{"compound": "Ni2FeV3Si3", "space_group": "Amm2, No. 38", "method": "r²SCAN", "G-modulus [GPa]": 114, "E-modulus [GPa]": 282}
{"compound": "211 MAX phase AlCr2C", "method": "r²SCAN", "enthalpy of formation [eV atom⁻¹]": -0.13}
{"compound": "Hf5Nb3", "space_group": "P3m1", "method": "r²SCAN", "net magnetic moment μ [μB per atom]": 0.00}
{"compound": "Ga2BaGeTe5", "space_group": "P-1, No. 2", "method": "r2SCAN+rVV10", "mean atomic volume [Å³/atom]": 34.5}
{"compound": "VRuO4", "space_group": "I4_1md, No. 109", "method": "r2SCAN+U", "enthalpy of formation [eV atom⁻¹]": -1.85}
{"compound": "BaCdOS", "space_group": "I-4m2", "system": "(103) surface", "method": "r²SCAN", "surface energy σ [J m⁻²]": 0.59}
{"compound": "ZnMn3NbHf", "space_group": "P6_3mc, No. 186", "method": "r²SCAN", "mean atomic volume [Å³/atom]": 15.5}
{"compound": "BaVS3", "space_group": "Cmcm", "system": "double counting: following, bands: r2scan, kelvin: 600", "method": "r2SCAN+DMFT at 600 K", "magnetic-ion contribution to the states at the poorer edge of that gap [%]": 0.00}
{"compound": "ZrCr2NiO6", "space_group": "R3, No. 146", "method": "r2SCAN+U", "net magnetic moment μ [μB per atom]": 0.40}
{"compound": "IrTiF5", "space_group": "C2/c, No. 15", "method": "r2SCAN+U", "enthalpy of formation [eV atom⁻¹]": -2.42}
{"compound": "InCoLaO5", "space_group": "Pbam, No. 55", "method": "r2SCAN+U", "computed smallest valence-to-conduction band separation at the same k-point [eV]": 1.64}
{"compound": "AlNi12O26", "space_group": "R-3, No. 148", "system": "double counting: following, bands: r2scan, kelvin: 600", "method": "r2SCAN+DMFT at 600 K, paramagnetic", "DMFT bandgap Eg in the PM phase [eV]": 0.0, "mass enhancement m*/m from DFT+DMFT": 1.08, "Sommerfeld constant per formula unit calculated within DMFT [mJ/(mol K²)]": 49.5, "largest long-lived local moment along one axis in paramagnetic DMFT [μ_B]": 0.02, "largest DMFT instantaneous local moment m_inst along the spin quantisation axis [μ_B]": 1.18}
{"compound": "β-MoB", "space_group": "Cmcm", "system": "(150) surface", "method": "r²SCAN", "surface energy σ [J m⁻²]": 3.03}
{"compound": "GaAgSiO5", "space_group": "Pmma, No. 51", "method": "r²SCAN", "D_calc [g/cc]": 4.60, "decomposition energy (negative if stable) [meV per atom]": 126, "atomisation energy per atom [eV atom⁻¹]": 4.79}
{"compound": "Mn8Si", "space_group": "P21/m", "method": "r²SCAN", "net magnetic moment μ [μB per atom]": 0.12}
{"compound": "SrGa2GeSiO8", "space_group": "P21/c", "method": "r²SCAN", "r2SCAN high-frequency relative permittivity": 2.78}